First-principles data

| Compound | Case | Method | Remark | Result |
|---|---|---|---|---|
| amorphous Al<sub>2</sub>O<sub>3</sub> film surface with an areal OH density of 7.2/nm² | reaction C11H19O2* + H2 → Hthd + H* at a full inhibitor layer of 2,2,6,6-tetramethyl-3,5-heptanedione (enol) (bound by Hthd + OH* → C11H19O2* + H2O; 1.8 per nm²), A = 1.11 nm², P = 10 Pa | transition-state theory on optB88-vdW//r2SCAN+rVV10 | r2SCAN+rVV10 missed its lab check on layers' densities and losses; a higher saddle may lie on the way; crowded by its periodic images; one patch of a glass that a learned potential made; the slab has a lower form | activation energy of the reaction from the adsorbed state, from the local Arrhenius slope at 250 °C 1.99 eV; log10 of the forward rate constant from the adsorbed state (s⁻¹) at 250 °C -8.2; log10 γ (γ = reaction probability per collision) at 250 °C -24.1 |
| bare TiN(100) | reaction [C6H5N]H* + AlH3(NMe3) → [C6H5N]AlH2(NMe3)* + H2 (AlH3(NMe3) = trihydrido(trimethylamine)aluminium) at a full inhibitor layer of aniline (bound by aniline → C6H6N* + ½ H2; 4.5 per nm²), 1.78 nm² cell, gas at 10 Pa | transition-state theory on rev-vdW-DF2//r2SCAN+rVV10 | not checked against measurements; its electronic state is in doubt; with estimated vibrations | activation energy of the reaction from the adsorbed state, from the local Arrhenius slope at 250 °C 2.25 eV; log10 of the forward rate constant from the adsorbed state (s⁻¹) at 250 °C -9.2 |
| SiO<sub>2</sub>(101) (α-cristobalite, 4.9 Si-H/nm²) | reaction Si-H* + Hf(NEtMe)4 → Si-NEtMe* + HfH(NEtMe)3 (Hf(NEtMe)4 = tetrakis(ethylmethylamido)hafnium), A = 1.63 nm², P = 10 Pa | transition-state theory on r2SCAN+rVV10 | this method missed its lab check on sticking probabilities; an unconfirmed saddle; with estimated vibrations | activation energy of the reaction from the adsorbed state, from the local Arrhenius slope at 250 °C 0.48 eV; log10 of the attempt frequency for reaction from the adsorbed state in s⁻¹ at 250 °C 8.7; log10 of the forward rate constant from the adsorbed state (s⁻¹) at 250 °C 4.1; log10 of the backward rate constant (s⁻¹) at 250 °C 11.2; log10 γ (γ = reaction probability per collision) at 250 °C -9.2 |
| GaN(0001), with OH on three in four of the top Ga atoms and H2O on the rest | reaction Ru(tmm)(CO)3 → Ru(tmm)(CO)2* + CO (Ru(tmm)(CO)3 = tricarbonyl(trimethylenemethane)ruthenium), 1.05 nm² cell, gas at 10 Pa | transition-state theory on optB88-vdW//r2SCAN+rVV10 | r2SCAN+rVV10 missed its lab check on sticking probabilities; the polar slab has an unscreened field; the slab has a lower form | activation energy of the reaction from the adsorbed state, from the local Arrhenius slope at 250 °C 1.59 eV; log10 of the forward rate constant from the adsorbed state (s⁻¹) at 250 °C -2.2; log10 of the backward rate constant (s⁻¹) at 250 °C 8.8; log10 γ (γ = reaction probability per collision) at 250 °C -14.5 |
| β-Si<sub>3</sub>N<sub>4</sub>(0001) with a mixed termination of Si-H at 6.0 nm⁻² and NH at 6.0 nm⁻² | reaction Ru(dmbd)(CO)3 → Ru(dmbd)(CO)2* + CO (Ru(dmbd)(CO)3 = tricarbonyl(2,3-dimethylbutadiene)ruthenium), A = 1.50 nm², P = 10 Pa | transition-state theory on HSE06-D3(BJ)//r2SCAN+rVV10 | r2SCAN+rVV10 missed its lab check on sticking probabilities | activation energy of the reaction from the adsorbed state, from the local Arrhenius slope at 250 °C 2.11 eV; log10 of the forward rate constant from the adsorbed state (s⁻¹) at 250 °C -6.1; log10 of the backward rate constant (s⁻¹) at 250 °C 8.6; log10 γ (γ = reaction probability per collision) at 250 °C -18.2 |
| amorphous HfO2 with 6.7 OH per nm² | reaction O-H* + HfCpCl3 → O-Hf(C5H5)Cl2* + HCl (HfCpCl3 = trichloro(cyclopentadienyl)hafnium) at a full inhibitor layer of butanethiol (bound by BuSH + OH* → C4H9S* + H2O; 3.3 per nm²), 1.19 nm² cell, gas at 10 Pa | transition-state theory on rev-vdW-DF2//r2SCAN+rVV10 | not checked against measurements; from a constrained structure, not a true saddle; one patch of a glass that a learned potential made; with estimated vibrations | activation energy of the reaction from the adsorbed state, from the local Arrhenius slope at 250 °C 1.05 eV; log10 of the forward rate constant from the adsorbed state (s⁻¹) at 250 °C 2.1; log10 γ (γ = reaction probability per collision) at 250 °C -5.6 |
| Ru(0001) with O adatoms occupying 25% of the hcp hollow sites in a (2×2) array | reaction Ru(tmm)(CO)3 → C7H5O3Ru* + H* (by C-H scission, on the surface's metal atoms; Ru(tmm)(CO)3 = tricarbonyl(trimethylenemethane)ruthenium) at a full inhibitor layer of (dimethylamino)trimethylsilane (bound by SiMe3(NMe2) → SiC3H9* + C2H6N*; 1.1 per nm²), A = 1.76 nm², P = 10 Pa | transition-state theory on r2SCAN+rVV10 | not checked against measurements; the inhibitors move aside, over an unknown barrier; with estimated vibrations | activation energy of the reaction from the adsorbed state, from the local Arrhenius slope at 250 °C 0.69 eV; log10 of the attempt frequency for reaction from the adsorbed state in s⁻¹ at 250 °C 14.2; log10 of the forward rate constant from the adsorbed state (s⁻¹) at 250 °C 7.5; log10 γ (γ = reaction probability per collision) at 250 °C 0.0 |
| amorphous MoO<sub>3</sub>, OH coverage 4.1 nm⁻² (native MoOx model) | reaction O-H* + Ru(tmm)(CO)3 → O-Ru(CO)3(tmm·H)* (Ru(tmm)(CO)3 = tricarbonyl(trimethylenemethane)ruthenium) at a full inhibitor layer of bis(dimethylamino)dimethylsilane (bound by SiMe2(NMe2)2 + H* → SiC4H12N* + C2H7N; 2.0 per nm²), less one molecule per cell,, A = 1.46 nm², P = 10 Pa | transition-state theory on HSE06-D3(BJ)//r2SCAN+rVV10 | not checked against measurements; an unconfirmed saddle; one patch of a glass that a learned potential made; with estimated vibrations | activation energy of the reaction from the adsorbed state, from the local Arrhenius slope at 250 °C 1.31 eV; log10 of the forward rate constant from the adsorbed state (s⁻¹) at 250 °C -0.4; log10 of the backward rate constant (s⁻¹) at 250 °C -2.7; log10 γ (γ = reaction probability per collision) at 250 °C -9.6 |